## Sr3STeSe (space group P2/m)
DD-r²SCANH results
calculated band gap: 3.3 eV

## tetragonal Pd₄Te (space group P4̄2₁c), (110) surface plane, t_film = 15.2 Å
hybrid DFT (HSE06) results
calculated band gap: 0.0 eV

## AlB2-type ScB₂
DFT (LDA) results
calculated band gap: 0.0 eV
experiment: band gap = 0 eV (a metal, no gap)

## tetragonal AgAl₅Se₈ (space group P4̄2m)
AK13 results
calculated band gap: 2.7 eV

## orthorhombic CsK₂Cl₃ (space group Immm), (010) surface plane, t_film = 9.8 Å
HSE12 results
calculated band gap: 6.3 eV

## Cs4ZnAs2 (space group R-3m), (11-20) surface, 6.2 Å film
HISS+SOC results
calculated band gap: 1.0 eV

## monoclinic K₄Si₂AsP₃ (space group Cm)
PBEsol+D3(BJ) results
calculated band gap: 1.1 eV

## NiAlP (space group F-43m), (110) surface, 15.4 Å film
hybrid DFT (HSE06) results
calculated band gap: 0.0 eV

## hexagonal SnSiCo₆Ge₄ (space group P6/mmm)
hybrid DFT (HSE06) results
calculated band gap: 0.0 eV

## trigonal Ba₃Se₂Po (space group P3̄m1), (112̄0) surface plane, t_film = 9.5 Å
hybrid DFT (HSE06) results
calculated band gap: 2.4 eV

## monoclinic Pt₁₀NiPd (space group Cm)
hybrid DFT (HSE06) results
remark: doubtful
calculated band gap: 0.0 eV

## MgCdSSe (space group Pmn21), (100) surface, 10.4 Å film
hybrid DFT (HSE06) results
calculated band gap: 3.1 eV

## ordered CoGa₀.₅Al₀.₅, (110)-oriented film, thickness ≈ 8 Å, Hf substituted for the outermost Al
HSEsol results
calculated band gap: 0.0 eV

## rhombohedral SrCa₂Zn₂Ga₂ (space group R3̄m), (112̄0) surface plane, t_film = 11.2 Å
HSE12 results
calculated band gap: 0.0 eV

## monoclinic ScSb₅Se₆Te₃ (space group Cm), isolated sheet, layer count 1
r²SCAN+D3(BJ) results
calculated band gap: 1.1 eV

## Ca3RhCu (space group Pmmn)
rVV10 results
calculated band gap: 0.0 eV

## monoclinic Zr₂N₂O (space group C2/m), (010) surface plane, t_film = 4.3 Å
HSE12s results
calculated band gap: 3.5 eV

## α-cristobalite GeO₂ (space group P4₁2₁2), (101) surface plane, t_film = 8.2 Å
HISS results
calculated band gap: 6.3 eV
experiment: bulk GeO2 (rutile, P42/mnm): band gap = 4.68 eV

## monoclinic CsTiTe₂ (space group C2/c), (001) surface plane, t_film = 11.8 Å
hybrid DFT (HSE06) results
calculated band gap: 1.2 eV

## orthorhombic Ag₅Cu₂Au (space group Pmm2)
hybrid DFT (HSE06) results
calculated band gap: 0.0 eV

## tetragonal Ni₄Cu₅ (space group I4/mmm), (110) surface plane, t_film = 10.5 Å
DFT-PBEsol results
calculated band gap: 0.0 eV

## hexagonal Ru₂CoCu (space group P6̄m2), (112̄0) surface plane, t_film = 6.5 Å
hybrid DFT (HSE06) results
calculated band gap: 0.0 eV

## orthorhombic MnCo₂Ga₈ (space group Cmmm), (110) surface plane, t_film = 19.2 Å
hybrid DFT (HSE06) results
calculated band gap: 0.0 eV

## Y2RhGa3, (10-10) film, about 14 Å thick (on the ordered crystal's own axes), with Pb for the outermost Ga
mBEEF results
calculated band gap: 0.0 eV